When V_O in a-Ga-Zn-O (Ga:Zn = 2:1) (model 8 (168 atoms/cell)) is calculated with HISS (remark: a learned potential made the glass; not checked against measurements; corrected for the glass's own relaxation), the transition level below conduction band (+2/0, between each charge's most stable site) is 0.82 eV. We ran transition-state theory on optB88-vdW//r2SCAN+rVV10 on tetrakis(dimethylamido)molybdenum adsorbed on a full inhibitor layer of butanethiol (bound by BuSH → C4H9S* + ½ H2; 5.9 per nm²), less one molecule per cell, on clean Mo(110) (lateral cell area 1.54 nm², under 10 Pa of gas) (remark: not checked against measurements; its electronic state is in doubt; with estimated vibrations) and found that its log10 of the equilibrium fractional coverage by the intact molecule, ignoring reactions (250 °C) is -7.7. When atomic O adsorbed on bare Ge(111), with adatoms and rest atoms (2×2) (coverage of 0.60 nm⁻²) is calculated with ωB97M-V//r2SCAN+rVV10 (remark: the same calculation in r2SCAN+rVV10 missed its lab check), the adsorption energy (negative if bound) is -5.53 eV and the adsorption energy (against half a free O2 molecule) is -2.86 eV. When La-doped monoclinic HfO2 (P21/c) with La on 18.8% of cation sites and charge-compensating vacancies on 4.69% of O sites (stress-free, Hf26La6O61 SQS supercell, one configuration) is calculated with LDA (remark: not checked against measurements), the shortest edge of the pseudocubic cell is 5.162 Å, the middle edge of the pseudocubic cell is 5.217 Å and the longest edge of the pseudocubic cell is 5.286 Å. We ran r2SCAN ΔSCF on r2SCAN+rVV10 geometries on a Si atom (in C3H9OSi; bonded to O and 2 C, and to O of the surface) of reacted SiMe3(OMe) (split into C3H9OSi (on Al and O) and CH3 (on Al)) on bare alpha-Al2O3 (0001) (surface coverage 0.73 nm⁻²) (remark: not checked against measurements; other products may be lower) and found that its core-level Si 2p3/2 binding-energy shift (relative to Si bonded to O and 3 C in gaseous SiMe3(OMe)) is 0.92 eV, its initial-state part of the Si 2p3/2 shift (relative to Si bonded to O and 3 C in gaseous SiMe3(OMe)) is 1.81 eV and its final-state (screening) part of the Si 2p3/2 shift (relative to Si bonded to O and 3 C in gaseous SiMe3(OMe)) is -0.89 eV. When the gas-phase reaction Li(NEt2) → Li(NHEt) + C2H4 is calculated with ωB97M(2)//PBE0-D3(BJ) (remark: not checked against measurements), the reaction enthalpy at 298 K is 86.8 kJ/mol. When an extra Zn atom in amorphous ZrO2 (charge +2, Fermi level at mid-gap, mean over cells' lowest sites) is calculated with HSE06 on r2SCAN geometries (remark: not checked against measurements; a learned potential made the glass), the solution energy (against a free Zn atom) is -2.72 eV. When an O atom (bonded to 1 In, 2 Ga and 1 Zn; 3.46 Å from the defect) at an O vacancy holding two H (charge +2; as one H on metal and a hydroxyl; the missing O was bonded to 1 In and 2 Ga; nearest metals Ga at 1.7 Å, In at 2.2 Å, Ga at 2.5 Å, Zn at 3.0 Å and Ga at 3.5 Å) in low-density amorphous InGaZnO4 (5.53 g/cm³) is calculated with LAK on r2SCAN geometries (remark: such values missed their lab check; a learned potential made the glass), the quadrupole coupling C_Q of ¹⁷O is 2.09 MHz. When the Ge interstitial in silicon (charge +1, spin 1/2, about C3v symmetry, nucleus: Si with 4 Si at 2.35 to 2.41 Å, 2.97 Å from the atom with the most spin, mean of 3 alike) is calculated with r2SCAN on HSE06 geometries (remark: this charge is never the stable one; probably depends on the cell's size), the net spin on the atom (in its Voronoi cell) is 0.015 electrons. When Hf replacing Zr in m-zirconium oxide (Δμ_i = 0 for all elements, relative to the elemental phases) is calculated with HSE06 (remark: a hybrid suits this metal reservoir poorly; not checked against measurements), the formation energy with Fermi level in mid gap is -0.11 eV, the most stable charge with Fermi level in mid gap is 0.00 e and the formation energy with Fermi level at valence band top (charge 0) is -0.11 eV. We ran r²SCAN on Zn replacing Ga next to the H interstitial in gallium(III) phosphide (charge 0, C3v symmetry, local vibrational mode: the 2nd highest of 4, a bend or wag of H across its bond to P, 2-fold degenerate) (remark: less sure, as it changed much in a smaller cell) and found that its share of the mode's kinetic energy (on the defect's H) is 0.62 and its share of the mode's kinetic energy (on a P 1.41 Å from the defect's H) is 0.22. We ran r²SCAN on an In atom (bonded to 5 O; to 6 O without the defect; 3.66 Å from the defect) at an O vacancy (charge +2; the missing O was bonded to 1 Ga and 3 Zn; nearest metals Zn at 2.2 Å, Zn at 2.4 Å, Ga at 2.7 Å, Zn at 2.9 Å and In at 3.5 Å) in amorphous phase of In-Ga-Zn-O with 1:2:1 cation stoichiometry (remark: such values missed their lab check, which had only other elements; a learned potential made the glass; the sign means little, as η is near 1) and found that its quadrupole coupling C_Q of ¹¹⁵In is -154 MHz and its field-gradient asymmetry η is 0.95. We ran r2SCAN+rVV10 on the etch step *IrF4 + *F → IrF5(g) (the Ir is an adatom, and takes F from the terrace) on Ir(111) with 3.9 F per nm² on its terrace (1.02 nm² cell) (remark: not checked against measurements) and found that its activation barrier is 0.73 eV and its reverse barrier (from the adsorbed products) is 0.46 eV. We ran ωB97M-V/SMD//B3LYP-D4 on TS2 for Si–O cleavage in SiF3-OSiH3 (SiO2 cluster model) by F⁻ in water (3 further explicit waters, etchant at 1 mol/L, associative path; at this point: Si-O forms) and found that its Si-O Wiberg bond order (bond to the leaving group) is 0.64, its intrinsic atomic orbital charge on the central Si is 2.03 e, its intrinsic atomic orbital charge on the leaving O is -1.01 e and its Si-O Wiberg bond order (forming bond) is 0.06. When wurtzite-structure AlN containing 16.7 at.% indium and 16.7 at.% yttrium relative to total cations (stress-free, Al32In8Y8N48 SQS supercell, one configuration) is calculated with HSE06 (remark: not checked against measurements), the lattice constant a is 3.291 Å and the lattice constant c is 5.202 Å. When vacancy-compensated Be-doped wurtzite GaN (Be on 6.25% of cation sites, vacancies on 2.08% of N sites) (stress-free, Ga45Be3N47 SQS supercell, one configuration) is calculated with r2SCAN+rVV10, the mean Born effective charge of Ga (perpendicular to c) is 2.58 e, the mean Born effective charge of Ga (along c) is 2.76 e, the mean Born effective charge of Be (perpendicular to c) is 1.92 e, the mean Born effective charge of Be (along c) is 1.45 e, the mean Born effective charge of N (perpendicular to c) is -2.59 e and the mean Born effective charge of N (along c) is -2.73 e. We ran r²SCAN on a Zn atom (with a share of the trapped electrons; neighbours O at 1.94, 2.02 and 2.26 Å; nearest metal Ga at 2.62 Å; 1.51 Å from the defect) at an O vacancy (charge 0; the missing O was bonded to 1 In, 1 Ga and 1 Zn; nearest metals Ga at 1.4 Å, Zn at 1.5 Å, In at 2.8 Å, Ga at 3.3 Å and Zn at 3.5 Å) in amorphous phase of In-Ga-Zn-O with 1:1:4 cation stoichiometry (remark: such values missed their lab check; a learned potential made the glass) and found that its quadrupole coupling C_Q of ⁶⁷Zn is 24.3 MHz and its field-gradient asymmetry η is 0.76. When the gas-phase reaction Al(CH3)3 + SiF(OH)(OSiH3)2 → Al(OSiF(OSiH3)2)(CH3)2 + CH4 (second reactant: a molecular model of a silanol beside a fluoride; surface modeled: silica) is calculated with ωB97X-D3(BJ) (remark: the new group bends back onto the metal, which a surface may not allow), the Al-O distance (new bond in the first product) is 1.73 Å, the Al-O Mayer bond order (new bond in the first product) is 0.98 and the Hirshfeld charge on the Al in the first product is 0.57 e. We ran scalar-relativistic r2SCAN on an isolated pair of neutral Li and Cd atoms (lowest electronic state found, relative to the separate atoms) (remark: not checked against measurements) and found that its interaction energy (1.4 Å apart) is 7.408 eV, its interaction energy (1.5 Å apart) is 5.362 eV, its interaction energy (1.6 Å apart) is 3.909 eV, its interaction energy (1.8 Å apart) is 2.108 eV, its interaction energy (2 Å apart) is 1.010 eV and its interaction energy (2.2 Å apart) is 0.353 eV. When an O atom (bonded to 2 In and 1 Ga; 2.43 Å from the defect) at interstitial H (charge -1; as H on metal; nearest metals Zn at 1.6 Å, Zn at 1.7 Å, In at 2.6 Å, In at 2.7 Å and In at 3.5 Å) in amorphous phase of In-Ga-Zn-O with 3:1:1 cation stoichiometry is calculated with HSE06 on r2SCAN geometries (remark: such values missed their lab check; a learned potential made the glass; usually not the lowest form at this charge; includes a lasting rearrangement of the glass), the quadrupole coupling C_Q of ¹⁷O is 2.94 MHz. We ran r2SCAN+rVV10 on a shorted capacitor of wurtzite Al0.67Sc0.33N (0001) on Ti-ended TiN(111) and under Al(111) (8 cation planes thick, ordered alloy with zigzag chains of the rarer cation, rock-salt TiN and fcc Al strained to fit the film, abrupt single-domain model, polarized toward the top interface, planes counted from the interface that the polarization points away from) (remark: not checked against measurements; the bottom electrode is strained by up to 5.6%) and found that its density of states at the Fermi level in cation plane 7 is 0.0091 per eV per cation and its density of states at the Fermi level in cation plane 8 is 0.058 per eV per cation. We ran TASK on r2SCAN+rVV10 geometries on a shorted capacitor of polar (Pca21) Hf0.5Zr0.5O2 (001) between Ti-ended TiN(111) electrodes (8 cation planes thick, ordered alloy, rock-salt TiN strained to fit the film, abrupt single-domain model, polarization counted from cubic fluorite) (remark: not checked against measurements; the film became distorted at an interface) and found that its out-of-plane electric field in the film (negative if it opposes the polarization) is -2.5 MV/cm. We ran r²SCAN on the (-122)-oriented twin boundary within monoclinic HfO2 and found that its radius of the largest interstitial hole, to the nearest nucleus is 2.15 Å. When InGaZnO4 (R3m) with [Sn_Ga] = 4.9×10²⁰ cm⁻³ (4% of all Ga sites) (gallium and zinc occupying different crystal layers, neutral dopant superlattice, r2SCAN cell parameters of the undoped host, SOC excluded) is calculated with LAK on r2SCAN geometries (remark: the same calculation in HSE06 missed its lab check), the rise of the absorption edge (undoped host with as many electrons in rigid bands) is 0.766 eV, the optical effective mass (undoped host with as many electrons in rigid bands) is 0.359 m_e and the unscreened plasma energy (undoped host with as many electrons in rigid bands) is 1.37 eV. When a rutile-based superlattice of TiO2 and ZrO2 layered parallel to the (001) plane (alternating 2 and 1 cation layers, zero stress, space group C2/c, ideal rutile axes with a ≤ b) is calculated with PBEsol (remark: not checked against measurements; the rutile cell can't hold a distortion that may lower it), the lattice constant a is 4.682 Å, the lattice constant b is 4.682 Å, the lattice constant c is 3.044 Å, the volume per formula unit is 33.36 Å³ and the largest deviation of a cell angle from 90° is 0.1 degrees. We ran HSE06-D3(BJ)//r2SCAN+rVV10 on the reaction Li* + F* + HCl(g) → LiCl* + HF(g) at a top Li atom (originally bonded to 5 F) on LiF(100) surface (1.18 nm² surface cell) (remark: not checked against measurements) and found that its reaction energy of the ligand's uptake is 0.10 eV. When CHNH2 adsorbed on Si-terminated MnP-type RhSi(011) (axes b < a < c) is calculated with r2SCAN+rVV10//rev-vdW-DF2 (remark: the same calculation in rev-vdW-DF2 missed its lab check), the formation energy (against CH4(g), NH3(g) and H2(g)) is 1.26 eV. When SiH(NMe2)3 adsorbed on bare cubic TaN(100), distorted (coverage 0.65 × 10¹⁴ cm⁻², molecular state) is calculated with r2SCAN+rVV10 (remark: the thin slab distorts; the surface is metastable, as it has a lower form), the shortest bond from adsorbate N to surface Ta is 2.28 Å, the shortest bond from adsorbate H to surface Ta is 2.05 Å, the shortest bond from adsorbate Si to surface N is 1.79 Å, the largest change in Si-N bond length on adsorption is 0.268 Å, the largest change in Si-H bond length on adsorption is 0.067 Å and the largest change in C-N bond length on adsorption is 0.031 Å. When an O atom (bonded to 2 In, 1 Ga and 1 Zn; 3.38 Å from the defect) at interstitial H (charge -1; as H on metal; nearest metals Ga at 1.6 Å, In at 2.7 Å, Zn at 2.8 Å, In at 3.1 Å and Ga at 3.5 Å) in amorphous phase of In-Ga-Zn-O with 2:2:1 cation stoichiometry is calculated with r²SCAN (remark: such values missed their lab check; a learned potential made the glass; usually not the lowest form at this charge; includes a lasting rearrangement of the glass), the quadrupole coupling C_Q of ¹⁷O is -2.52 MHz and the field-gradient asymmetry η is 0.74. We ran scalar-relativistic r2SCAN on a free pair of neutral silver and antimony atoms (lowest-lying state found, unrestricted orbitals) and found that its expectation value of S² (0.8 Å apart) is 0.00, its expectation value of S² (0.9 Å apart) is 0.00, its expectation value of S² (1 Å apart) is 0.00, its expectation value of S² (1.1 Å apart) is 0.00, its expectation value of S² (1.2 Å apart) is 2.01 and its expectation value of S² (1.3 Å apart) is 2.01. We ran rev-vdW-DF2 on the band of the bend of NH bonded to two Si (the highest in wavenumber of 3 such; one mode per cell) on amorphous Si3N4 with 4.3 NH2 and 4.3 NH per nm² (1.2 nm² cell) (remark: not checked against measurements; one small patch, and a learned potential made the glass) and found that its infrared intensity (per cell, field normal to the surface) is 1.6 km/mol. When the gas-phase dissociative electron attachment e⁻ + Ge(NMe2)2 → Ge(NMe2) + NMe2⁻ is calculated with r2SCAN-D4//ωB97X-D3(BJ) (remark: not checked against measurements), the thermochemical threshold energy at 0 K is 2.28 eV.